compound & symmetry & theory & ΔE_mix vs. P4332 BaSi2 and P4332 BaGe2 [meV atom⁻¹] \\
\hline
BaSiGe & P213 & r2SCAN meta-GGA & 11.34 \\